| Crystal | Space group | System | Functional | Remark | Result |
|---|---|---|---|---|---|
| cubic tantalum metal | Im-3m | substitutional Ru impurity | PBEsol + defect scattering theory | - | residual resistivity per atomic percent in the dilute limit 1.75 μΩ cm per at.% |
| As-for-Si substitution at the (114)[1-10] symmetric tilt grain boundary in WSi$_{2}$ with the C11b structure | - | 1 solute atom per 0.82 nm² | GGA-PBEsol | not checked against measurements | change in ideal work of separation per segregant atom, Rice-Wang thermodynamic model, segregant at its most favourable site on either fracture surface (negative if embrittling) -1.31 eV |
| rhombohedral Ca$_{2}$Pd$_{3}$Ge | R-3m | r2SCAN-relaxed structure | LAK + Boltzmann transport with a constant mean free path | not checked against measurements | three-axis-averaged transverse orbital Δρ/ρ(0) at Bℓ = 100 T nm (ℓ the mean free path) 2.8 %; three-axis-averaged transverse orbital Δρ/ρ(0) at Bℓ = 1000 T nm (ℓ the mean free path) 62 %; orbital magnetoresistance with field parallel to current (average of three axes, B times mean free path = 100 T nm) 1.4 %; orbital magnetoresistance with field parallel to current (average of three axes, B times mean free path = 1000 T nm) 27 % |
| amorphous oxide of In and Ga in the atomic ratio 2:1 | - | O atom (bonded to 3 In; 3.70 Å from the defect) at interstitial H (charge +1; as a hydroxyl; nearest metals Ga at 2.4 Å, In at 2.4 Å, Ga at 2.6 Å, Ga at 2.6 Å and In at 2.8 Å) | r²SCAN | such values missed their lab check; a learned potential made the glass; includes a lasting rearrangement of the glass | electric quadrupole coupling constant C_Q of the O-17 nucleus 4.37 MHz; quadrupolar asymmetry 0.41 |
| two-atom system of uncharged Cl and Mn in free space | - | μ < 0 if Mn is δ−, lowest-energy electronic solution found | scalar-relativistic r²SCAN | - | electric dipole moment μ(r = 0.5 Å) 4.46 D; electric dipole moment μ(r = 0.6 Å) 4.08 D; electric dipole moment μ(r = 0.7 Å) 3.18 D; electric dipole moment μ(r = 0.8 Å) 2.60 D; electric dipole moment μ(r = 0.9 Å) 1.97 D; electric dipole moment μ(r = 1 Å) 0.15 D |
| wurtzite AlN with Hf on 6.25% of the cation sites and compensating vacancies on 2.08% of the cation sites | - | (0001) film at -2% biaxial strain, one quasi-random Al44Hf3N48 cell | LDA | not checked against measurements | a-axis lattice parameter 3.060 Å; unit-cell parameter c 5.031 Å |
| beta-silicon nitride | P6$_{3}$/m | vanadium-for-Si substitution | r²SCAN with HSE06 band edges | this method missed its lab check | most positive stable charge state 1 e; lowest stable net charge -2 e |
| the reaction Ru(cyclo[CH2CHCHCHCHCH])(CO)3* → Ru(CO)3* + cyclo[CH2CHCHCHCHCH]* on Ru(0001) | - | - | r²SCAN+rVV10//rev-vdW-DF2 | the same calculation in rev-vdW-DF2 missed its lab check; the saddle is mainly another motion than the bond's breaking | intrinsic activation energy of the surface step, from the adsorbed reactant 0.16 eV |